First-principles data

Ge₂N₂O in Cmc2₁, biaxially strained by +1% in the (001) plane
functional: DFT-PBE
longest Ge–X distance (X = first-shell neighbor): 1.866 Å
ε⊥ (normal to the (001) plane): -0.215 %